Calculations on Co on Ge's site in diamond-cubic Ge (Fd-3m) (in its lowest form at each charge) with HSEsol yield a principal value of the isotropic elastic dipole tensor, P, for q = -2 and EF = E_VBM (positive = expansive) of -0.1 eV.
With PBEsol, we obtain for a H interstitial in magnesium oxide (Fm-3m) (at the global minimum of its migration energy profile) (remark: not checked against measurements) a principal value of the isotropic elastic dipole tensor, P, for q = -1 and EF = E_VBM (positive = expansive) of 11.1 eV.
With r2SCAN, we obtain for substitutional Sn in molybdenum (Im-3m) (remark: the same calculation in PBEsol missed its lab check) a one third of the trace of the isotropic elastic dipole tensor, Tr(P)/3 (positive if the defect expands the lattice) of 6.6 eV.
With PBEsol, we obtain for substitutional Re in fcc copper (remark: this method missed its lab check) a one third of the trace of the isotropic elastic dipole tensor, Tr(P)/3 (positive if the defect expands the lattice) of 4.6 eV.
With r2SCAN, we obtain for substitutional Te in diamond cubic silicon (Fd-3m) (global-minimum configuration found for each charge state) a diagonal component of the isotropic elastic dipole tensor, P11 = P22 = P33 (charge state 0, positive for lattice expansion) of 6.6 eV.
Calculations on Li on Ru's site in B2 RuAl (Pm-3m) with RPBE (remark: not checked against measurements) yield a one third of the trace of the isotropic elastic dipole tensor, Tr(P)/3 (positive if the defect expands the lattice) of 2.0 eV.
With DD-r2SCAN, we obtain for Si at the Ga position in cubic gallium arsenide (global-minimum configuration found for each charge state) a principal value of the isotropic elastic dipole tensor, P, for q = +1 and EF = E_VBM (positive = expansive) of -0.9 eV.
With RPBE, we obtain for Mg at the Ta position in cubic tantalum carbide (remark: not checked against measurements) a one third of the trace of the isotropic elastic dipole tensor, Tr(P)/3 (positive if the defect expands the lattice) of -0.2 eV.